Computed values

crystal & symmetry & case & theory & remark & result \\
\hline
ZrSi$_{2}$ & Cmcm, #63 & zirconium atoms randomly occupying silicon lattice sites, 2.9 per 100 lattice sites, or 4% of the Si sites & PBEsol & many defects may have changed form on relaxing & density of states at the Fermi level 0.28 states/(eV atom) \\
IrAl & Pm-3m & free-standing 1.06 nm thick (110) film, 5 atomic layers, with 7.9 N atoms/nm² adsorbed in an ordered layer on the top face & PBEsol + non-self-consistent spin-orbit coupling on rescaled r2SCAN geometries & - & density of states at the Fermi level (per atom of the conductor) 0.397 states/(eV atom) \\
Ir & Fm$\bar{3}$m, #225 & isolated 3.08 nm thick (100) slab, 16 atomic layers & PBEsol on rescaled r2SCAN geometries & - & density of states at the Fermi level 0.926 states/(eV atom) \\
NbSi$_{2}$ & P6$_{2}$22, #180 & isolated 0.88 nm thick (0001) slab, 4 atomic layers & RPBE on rescaled r2SCAN geometries & - & density of states at the Fermi level 0.777 states/(eV atom) \\
MoP & P$\bar{6}$m2, #187 & isolated 0.65 nm thick (11$\bar{2}$0) slab, 4 atomic layers & PBEsol + non-self-consistent spin-orbit coupling on rescaled r2SCAN geometries & - & density of states at the Fermi level 0.728 states/(eV atom) \\
PtAl & P2$_{1}$3, #198 & isolated 1.71 nm thick (100) slab, 14 atomic layers, both faces Al/Pt-terminated and cut 0.92 Å above the next Al/Pt layer & PBEsol + non-self-consistent spin-orbit coupling on rescaled r2SCAN geometries & - & density of states at the Fermi level 0.171 states/(eV atom) \\
RuAl & Pm$\bar{3}$m, #221 & isolated 0.78 nm thick (111) slab, 9 atomic layers, both faces Al-terminated, with 6.5 N atoms/nm² adsorbed in an ordered layer on the top face & RPBE on rescaled r2SCAN geometries & - & density of states at the Fermi level (per atom of the conductor) 0.519 states/(eV atom) \\
CoSi & P2$_{1}$3, #198 & randomly distributed C interstitials, 3.1 per 100 lattice sites & PBEsol & the interstitials may not be on their most stable site & density of states at the Fermi level 0.28 states/(eV atom) \\
ZrN & Fm-3m & free-standing 0.69 nm thick (100) film, 3 atomic layers & PBEsol on rescaled r2SCAN geometries & - & density of states at the Fermi level 0.336 states/(eV atom) \\
HfN & Fm-3m & randomly placed H atoms on N sites, 12.0 per 100 lattice sites, or 24% of the N sites & LDA on PBEsol geometries & - & density of states at the Fermi level 0.30 states/(eV atom) \\
RhAl & Pm$\bar{3}$m, #221 & isolated 1.47 nm thick (110) slab, 7 atomic layers & PBEsol on rescaled r2SCAN geometries & - & density of states at the Fermi level 0.273 states/(eV atom) \\
TaN & P$\bar{6}$m2, #187 & chlorine atoms randomly occupying nitrogen lattice sites, 11.8 per 100 lattice sites, or 24% of the N sites & LDA on PBEsol geometries & the lattice partly rebuilt itself on relaxing; a cell changed shape, which a film might not allow; not fully relaxed & density of states at the Fermi level 0.35 states/(eV atom) \\